Calculated properties

| crystal | symmetry | system | functional | remark | equilibrium activation energy Q for diffusion via N vacancies in the Nb-rich limit, measured from its lowest-energy site [eV] | equilibrium E$_{a}$ for N-vacancy-assisted diffusion from the ground-state site, N-rich [eV] |
|---|---|---|---|---|---|---|
| niobium nitride | P$\bar{6}$m2 | Rh solute, Δμ$_{i}$ ≤ 0 and vacancy E$_{f}$ ≥ 0 as the only bounds on the rich limits, no limits from other compounds | PBEsol on r2SCAN geometries | the same calculation in r2SCAN missed its lab check; this route is in doubt | 6.82 | 14.80 |